Simulation summary

At the HSEsol level, the (1 1 0) face of zinc-blende GaAs (8.0 Å film) shows an electron affinity χ of 3.81 eV. As measured, it has an electron affinity of 4.07 eV (single crystal, (110) face, photoelectric threshold minus gap).

According to r2SCAN meta-GGA, Li2PbO3 in C2/c (remark: doubtful: it includes the strain energy of another functional's geometry) has an E_f of -1.65 eV/atom.

According to DFT-LDA, WMo3 in Cmmm (remark: doubtful: it includes the strain energy of another functional's geometry) has an E_f of 0.01 eV/atom.

At the DFT (PBE) level, a neutral oxygen-site vacancy (V_O) (site 8 of 8) in Ba3Al2TiO8 in Cm (28-atom cell) shows a calculated widest DOS gap near the Fermi level E_F of 1.504 eV and a calculated energy gap between occupied and unoccupied states of 0.467 eV.

At the DFT (PBEsol) level, a lead dopant on an aluminum site (Pb_Al) (site 1 of 3) in Al3GaO6 in Cm (1 in 9) shows a total spin magnetic moment of the cell of 0.944 Bohr magnetons and a maximum spin magnetic moment on a single atom of 0.139 Bohr magnetons.

According to DFT (PBEsol), Mg2SiGeO6 in R3 (remark: doubtful: it includes the strain energy of another functional's geometry) has a mixing energy relative to MgGeO3 and MgSiO3 in the R-3 structure of 5.202 meV atom⁻¹.

According to revTPSS, a (100)-cut slab of In2AlN3 (about 10 Å thick (on the ordered crystal's own axes)) has an electron affinity χ of 4.33 eV.

At the PET-OMAD-S (machine-learned potential) level, Sn substituting for Al (12-fold site) in La3Al11 in C2/m (1 in 22) shows a ΔE_sub of -0.28 eV.

According to DFT (PBEsol), the (1 0 0) face of K2PtH4 in I4/mmm (5.7 Å film) has a slab thickness d between the centres of the outermost atoms of 4.718 angstrom and a shortest interatomic distance of 1.635 angstrom.

According to r2SCAN+rVV10, the (0 1 0) face of Fe3Co2Ni in Cmmm (5.8 Å film) (remark: doubtful: it includes the strain energy of another functional's geometry) has an E_surf of 2.89 J m⁻².

At the PBE0 level, NaLiTa2O6 in Cmmm (remark: doubtful: it includes the strain energy of another functional's geometry) shows a mixing energy relative to NaTaO3 and LiTaO3 in the P4/mbm structure of 4.770 meV atom⁻¹.

At the PET-OMAD-S (machine-learned potential) level, a neutral gold-on-zinc antisite defect (Au_Zn) in AuZn in P63/mmc (32-atom cell, Au-rich) shows a formation enthalpy of 0.46 eV.

At the EAM (force field) level, FeCo2NiPd4 in Pm shows a bulk elastic modulus of 179 GPa.

According to MACE-MPA-0 (machine-learned potential), the (100) surface of Hf4N3 in I4/mmm (11.2 Å film) has an E_surf of 1.63 J m⁻².

According to DFT-LDA, Ga4AlP3Sb2 in Cm has a hole eff. mass (directional harmonic avg.) of 0.156 mₑ.

According to DFT (PBEsol), delafossite PtCoO2 has an average band velocity magnitude at E_F of 5.873 10⁵ m/s.

At the r2SCAN meta-GGA level, the (0 1 0) face of PdNiSi in Amm2 (5.6 Å film) shows a work function of 4.82 eV.

At the RPBE level, a (100)-cut slab of TiNbO4 (about 10 Å thick ({110} on the underlying tetragonal axes), with S for the outermost O) shows a work function of 5.22 eV.

At the DFT (PBEsol) level, a neutral Si vacancy (site 4 of 4) in Ge2Si in P3m1 (36-atom cell) shows an average outward movement of the atoms coordinating the defect site of -0.535 angstrom and a largest atomic shift in the host crystal of 1.914 angstrom.

According to WC, As substituting for Se in wurtzite ZnSe in P63mc (under +0.75% of biaxial strain in the (0001) plane, 1 in 18) (remark: doubtful) has a calculated widest DOS gap near the Fermi level E_F of 1.328 eV. When undoped ZnSe (wurtzite, P63mc) is measured, the band gap is 2.8 eV (0 K, direct).

At the HSE06 hybrid DFT level, a gallium dopant on a cadmium site (Ga_Cd) in a sheet of CdBr2 (1 in 12) shows an electron affinity χ of 4.79 eV.

According to SevenNet-l3i5 (machine-learned potential), a neutral arsenic-site vacancy (V_As) in In2NAs in R3m (52-atom cell, from the pure elements) has a formation enthalpy of 0.12 eV.

At the Stillinger-Weber (force field) level, Zn6Te2S3Se in Pmm2 shows a mean atomic volume of 23.3 A^3/atom.

At the DFT-LDA level, a neutral nitrogen-site vacancy (V_N) in ScInN2 in R-3m (28-atom cell, from the pure elements) (remark: doubtful: it includes the strain energy of another functional's geometry) shows a formation enthalpy of 3.20 eV.